* tetragonal strontium titanium trioxide (space group I4/mcm, #140), substitutional iridium on the titanium site, charge 0, spin 1/2, about C1 symmetry, nucleus: Sr with 12 O at 2.65 to 2.87 Å, 3.38 Å from the atom with the most spin: DD-PBE0 on HSE06 geometries (remark: some of the distortion may be the host's own; the sign means little, as η is near 1) quadrupole coupling eQVzz/h of ⁸⁷Sr -5.64 MHz
* 2H-tungsten(IV) selenide (space group P63/mmc, #194), substitutional oxygen on the selenium site neighboring substitutional chlorine on the selenium site, 2H polytype, at the measured lattice, charge +1, C3v symmetry, local vibrational mode: the 3rd highest of 4: hybrid DFT (HSE06) (remark: may lie within the host's longitudinal optical band) harmonic wavenumber 326 cm-1
* reaction Hf(N(CH3)2)4(g) + SiH4(g) → HfSi(s) + 4 CH3NCH2(g) + 4 H2(g): r2SCAN+rVV10//rev-vdW-DF2 (remark: this method missed its lab check, putting depositions too far uphill) electronic reaction energy 5.41 eV, reaction free energy with each gas at 1 bar (200 °C) 0.90 eV, reaction free energy with each gas at 1 bar (300 °C) 0.11 eV, reaction free energy with each gas at 1 bar (400 °C) -0.69 eV
* amorphous In-Ga oxide (In:Ga = 1:2), In atom (neighbours O at 2.08, 2.19, 2.19, 2.21, 2.27 and 2.47 Å; nearest metal Ga at 3.12 Å; 3.1 Å from the defect) at interstitial H (charge +1; as a hydroxyl; nearest metals Ga at 2.4 Å, In at 2.6 Å, In at 2.7 Å, In at 2.9 Å and Ga at 3.1 Å): DFT (r2SCAN) (remark: not checked against measurements; a learned potential made the glass; without the cell's charged background, about 0.2 eV higher per unit of positive charge; with the core hole its sign may differ) initial-state In 1s binding-energy shift (relative to its element's mean in the defect-free film) 0.32 eV, initial-state In 1s binding-energy shift (relative to the same atom without the defect) 0.25 eV
* anatase TiO2 (I41/amd) with W on 6.25% of the Ti sites (1.8×10²¹ cm⁻³), periodic array of neutral dopants, at the undoped r2SCAN lattice, no spin-orbit coupling: DFT (r2SCAN) (remark: not checked against measurements) shift of the valence band edge on doping (aligned at the host's cores) -0.171 eV, spectral weight kept by the valence band edge 98 %, share of the valence band edge on W 0.2 %, spin splitting of the valence band edge (minority minus majority) 0.000 eV, shift of the conduction band edge on doping (aligned at the host's cores) -0.127 eV, spectral weight kept by the conduction band edge 61 %
* aqueous-phase Si–N bond breaking by H3PO4 in silicon nitride modeled by the SiF3-N(SiH3)2 cluster, with 4 extra explicit water molecules and 1 M etchant, via an associative route: PBE0-D3(BJ)/SMD//B3LYP-D4 (remark: this method missed its lab check) Gibbs energy of the reactant complex relative to the separated reactants (25 °C) 27.3 kJ/mol, Gibbs energy of the first transition state relative to the separated reactants (Si-O forms, 25 °C) 29.6 kJ/mol, Gibbs energy of the first intermediate relative to the separated reactants (adduct, 25 °C) 0.8 kJ/mol, Gibbs energy of the second transition state relative to the separated reactants (H transfer, 25 °C) 30.8 kJ/mol, Gibbs energy of the second intermediate relative to the separated reactants (adduct, 25 °C) 18.2 kJ/mol, Gibbs energy of the third transition state relative to the separated reactants (Si-N breaks, 25 °C) 20.0 kJ/mol
* shorted metal-ferroelectric-metal structure of Pca2_1 HfO2(001) with Ti-terminated TiC(111) as top and bottom electrodes, abrupt monodomain MFM stack, ferroelectric of 8 cation layers, rs-TiC strained to its lattice, P with respect to cubic fluorite: RPBE on r2SCAN+rVV10 geometries (remark: the same calculation in HSE06 missed its lab check; the film became distorted at an interface) electron barrier (interface that the polarization points away from) 1.02 eV, electron barrier (interface that the polarization points toward) 0.52 eV, hole barrier (interface that the polarization points away from) 3.51 eV, hole barrier (interface that the polarization points toward) 4.01 eV
* gaseous SbMe2(OSiMe3), name: dimethyl(trimethylsiloxo)antimony: r2SCAN-D4//ωB97X-D3(BJ) (remark: not checked against measurements) vertical ionization energy 8.17 eV, adiabatic ionization energy 7.84 eV
* platinum (space group Fm-3m, #225), freestanding 1.13-nm-thick (111)-oriented thin film, thickness: 5 atomic layers, top-side adsorbate: ordered N at 7.5 atoms/nm², temperature: 300 K, transport direction: [10-1]: r2SCAN on rescaled PBEsol geometries (remark: not checked against measurements) ballistic conductance per width (Fermi level shifted by -0.2 eV) 18.7 G₀/nm, ballistic conductance per width (Fermi level shifted by -0.1 eV) 19.4 G₀/nm, ballistic conductance per width (Fermi level shifted by +0.1 eV) 15.7 G₀/nm, ballistic conductance per width (Fermi level shifted by +0.2 eV) 13.4 G₀/nm
* gaseous LaCl2(OEt)⁻, doublet, anion of: dichloro(ethoxo)lanthanum: ωB97X-D3(BJ) La-Cl distance (center to ligand) 2.690 Å, La-O distance 2.182 Å, Cl-La-Cl angle 114 degrees, smallest Cl-La-O angle 109 degrees, largest Cl-La-O angle 111 degrees
* wurtzite AlN (space group P63mc), Hf on Al's site next to Sc on Al's site, charge 0, spin 1/2, about C1 symmetry, nucleus: Hf with 4 N at 2.02 to 2.09 Å, part of the defect, 3.02 Å from the atom with the most spin: DD-PBE0 on HSE06 geometries (remark: hardly checked against measurements for such a metal; the isotropic part lacks core polarization) isotropic ¹⁷⁷Hf hyperfine coupling a 73.4 MHz, axial ¹⁷⁷Hf hyperfine coupling b (A∥ = a + 2b) 24.6 MHz
* a-InGaO (In:Ga = 1:1), O atom (bonded to 1 In and 2 Ga; 2.58 Å from the defect) at an O vacancy (charge +2; the missing O was bonded to 3 Ga; nearest metals Ga at 2.2 Å, Ga at 2.2 Å, Ga at 2.8 Å, Ga at 2.9 Å and Ga at 3.5 Å): HSE06 on r2SCAN geometries (remark: such values missed their lab check; a learned potential made the glass) quadrupole coupling C_Q of ¹⁷O 5.73 MHz
* hydroxylated α-Al2O3(0001) with 15.3 bridging OH per nm², reaction O-TaCl4* + H2O → O-TaCl3(OH)* + HCl (co-reactant's ligand exchange; following O-H* + TaCl5 → O-TaCl4* + HCl; the grafted Ta is bonded to one O and two OH of the surface), 1.37 nm² surface cell: RPBE//r2SCAN+rVV10 (remark: not checked against measurements) adsorption energy before reaction (negative if bound) -0.29 eV, reaction energy (from the separated reactants to the separated products) 0.05 eV, reaction energy (from the separated reactants to the separated products, at the best site found) -0.02 eV
* platinum dialuminide (space group Fm-3m, #225), substitutional sodium on the aluminum site: RPBE on r2SCAN geometries (remark: not checked against measurements) solution energy (against bulk Na and bulk Al) 1.87 eV
* pristine β-Si3N4(0001), etch step ClF3(g) → ClF (on 1 Si) + 2 F (each on 1 Si) (ClF3 breaking its Cl-F bond), 1.50 nm² supercell: r2SCAN+rVV10 (remark: the surface is metastable, as it has a lower form) zero-point correction to the reaction energy (from the separated reactants to the product) 0.03 eV
* gaseous RhH(acac)(SH), acac: acetylacetonate: ωB97M-V//ωB97X-D3(BJ) energy of the triplet relative to the singlet 40.9 kJ/mol
* baddeleyite (zirconium(IV) oxide), V_O, O site, CN = 4, charge state q = +2: PBEsol (partly with r2SCAN force constants) + T-matrix (remark: not checked against measurements; the defect's scattering is probably a little low; a charged defect's resonance can depend on the cell's size; the host's anharmonic force constants fit less well than usual; a lower structure may have been missed; this charge state may not be the stable one) lowest resonant phonon-scattering frequency (sharp or broad, from the scattering phase shifts) 5.8 THz
* H3O⁺-assisted cleavage of the Si–N bond of Si(OH)2F-NHSiH3 (a Si3N4 model cluster) by H3PO4 in water, microsolvated by 3 additional H2O, c(preassociated etchant) = 1 mol/L, associative path: LC-ωPBE-D3(BJ)/SMD//B3LYP-D4 (remark: this method missed its lab check; ωB97M-V's Si-N barriers are far below those from measured etch rates) Gibbs energy barrier at 25 °C (largest rise from the reactants or any minimum reached first) 27.0 kJ/mol, log10 of the Eyring rate per bond in s⁻¹ (25 °C, 1 mol/L of preassociated etchant) 8.1
* gas-phase ligand metathesis Rh(hfac)(CO)2 + AlCl3 → RhCl(CO)2 + Al(hfac)Cl2, hfac: hexafluoroacetylacetonate: ωB97M-V//ωB97X-D3(BJ) (remark: not checked against measurements) reaction enthalpy at 298 K -22.6 kJ/mol, Gibbs energy of reaction at 100 °C and 1 bar -30.3 kJ/mol, Gibbs energy of reaction at 200 °C and 1 bar -32.1 kJ/mol, Gibbs energy of reaction at 300 °C and 1 bar -33.9 kJ/mol, Gibbs energy of reaction at 400 °C and 1 bar -35.6 kJ/mol
* 4H-SiC slab with SiO2-covered polar surfaces, C atom (bonded to 3 Si at 1.77 to 1.78 Å; 2.1 Å from the defect's centre; 5.9 Å into the 4H-SiC from the interface at the C face (000-1) of 4H-SiC) at a Si vacancy (charge -3; spin moment 1 μB; 3.8 Å into the 4H-SiC from the interface at the C face (000-1) of 4H-SiC) in a stack: hybrid DFT (HSE06) (remark: one small model of the interface) intrinsic-atomic-orbital (IAO) charge of C (ground state) -1.19 e
* added Pt atom in a-SiCN:H (H content 39 at.%), q = +1, E_F = E_g/2 above the VBM, average of the lowest-energy sites of all cells: DD-PBE0 on r2SCAN geometries (remark: not checked against measurements; the glass is a bond-switching model) solution energy (against a free Pt atom) -2.51 eV
* fourth transition state in the aqueous cleavage of the Si-O bond of SiF3-OSn(OH)3 (a cluster model of a silicate of Sn) by water (helped by H3PO4), 3 further explicit waters, etchant at 1 mol/L, associative path; at this point: Si-O breaks: B3LYP-D4/C-PCM Si-O distance (bond to the leaving group) 2.265 Å, magnitude of the imaginary frequency 72 cm-1
* ScAl (space group Pm-3m, #221), indium diffusing by the vacancy mechanism, In substituting for Sc together with an Sc vacancy as the initial state, whose lowest-energy solute-vacancy complex places In on an Al site: PBEsol on r2SCAN geometries (remark: not checked against measurements; the host rearranges differently round the pair and the lone vacancy) solute-vacancy binding energy (positive if they attract) 0.30 eV
* nickel monosilicide (space group Pnma, #62), Ag randomly substituted for Ni, 6.2 defects per 100 lattice sites, i.e. 12% of the Ni sublattice: DFT (PBEsol) root-mean-square displacement of the atoms from their lattice sites 0.11 Å, largest principal strain against the perfect crystal at equal volume (in any cell, uncertain by up to 2 points) 1.5 %